Simulation summary

compound  symmetry  case  theory  remark  result
monoclinic CIrS4  No. 14  uniaxial strain ε = +0.75% along [100]  PET-MAD-S 1.6 (machine-learned potential)  -  strain-induced change in total energy 0.343 meV per atom; uniaxial tensile stress (negative in compression) 0.841 GPa
lisitsynite (BKO6Si2)  -  uniaxial strain ε = -3% along [001]  r2SCAN  -  longest K bond length in the first coordination shell 2.653 angstrom; avg. transverse strain εT 0.569 %
monoclinic AlLa2LuO6  No. 12  uniaxial strain ε = -2.4% along [010]  r2SCAN  -  mean atomic volume 12.6 A^3/atom
triclinic AlGa3Li4O8  No. 1  -  PBEsol  -  mean atomic volume 10.6 A^3/atom
monoclinic CrO2Pd  No. 12  under biaxial strain of -1% in the (001) plane  PBEsol  -  magnetization M 0.00 μB/atom
TaVC2  P4/mmm  -  PET-OMat-S (machine-learned potential)  -  incompressibility 299 GPa
orthorhombic As2Na3Sc  No. 65  under an applied pressure of 2 GPa  PBEsol  -  mean atomic volume 27.3 A^3/atom
ordered MoS1.5Se0.5  -  2D sheet  PBEsol+SOC  doubtful  electron affinity χ 3.84 eV